First-principles data

formula & case & theory & remark & ΔH_298K for the reaction [eV] \\
\hline
reaction MoO2(acac)2(g) + 1/4 O2(g) → Mo(s) + 7/2 CH3CHO(g) + 3 CO(g) & acac: acetylacetonate & ωB97M-V with measured sublimation enthalpies & this method missed its lab check & 2.66 \\
reaction Ru(CH2CHCH2)2(cod)(g) + 28 H2O(g) → Ru(s) + 14 CO2(g) + 39 H2(g) & cod: 1,5-cyclooctadiene & ωB97M(2) with measured sublimation enthalpies & the same calculation in ωB97M-V missed its lab check & 11.12 \\